According to LDA, Co2PdNi (Pmmm) has an electronic density of states near the Fermi level (within about 0.2 eV) of 1.233 states/eV per atom, a mean Fermi speed of 2.597 10⁵ m/s, a spin polarisation in the vicinity of the Fermi level of -77.02 % and a maximum local spin moment of 1.861 Bohr magnetons.